Simulation summary

Crystal; Case; Method; Remark; SAM formation energy per molecule vs the unfunctionalized surface and gas-phase precursor (negative if exothermic) [eV]; Reaction energy per unit area relative to the uncoated surface and gas-phase molecules (negative = favorable) [eV/nm²]
pristine α-Al2O3(0001); ordered monolayer of the carboxylic acid C5H10O2 (R-COOH → RCOO* + H*, R = butyl, H* on a surface anion), 2-molecule cell, 3.41 molecules/nm²; rev-vdW-DF2; "not checked against measurements; a surface atom has sunk, which raises the work function, and another form may be as low"; -2.50; -8.5